LaNiZnSi (R3m)
functional: r2SCAN
density: 6.381 g/cm³
mean distance to the nearest neighbour: 2.573 Å
lattice constant a: 4.051 Å
lattice constant c: 15.99 Å
mean distance from the Si site to its 6 nearest neighbours: 2.443 Å

HgCd3SSe3 (Cm)
functional: HSE06
density: 5.940 g/cm³
mean distance to the nearest neighbour: 2.607 Å
lattice constant a: 14.27 Å
lattice constant b: 4.306 Å
lattice constant c: 7.454 Å
β of the conventional cell: 100.0 °

Ta2NbRh9 (P-3m1)
functional: r2SCAN
density: 13.24 g/cm³
mean distance to the nearest neighbour: 2.730 Å
lattice constant a: 5.464 Å
lattice constant c: 6.697 Å
mean distance from the Nb site to its 12 nearest neighbours: 2.734 Å

NiCr (Pmma)
functional: PBEsol
density: 8.628 g/cm³
mean distance to the nearest neighbour: 2.417 Å
lattice constant a: 3.990 Å
lattice constant b: 2.417 Å
lattice constant c: 4.417 Å
mean distance from the Cr site to its 7 nearest neighbours: 2.448 Å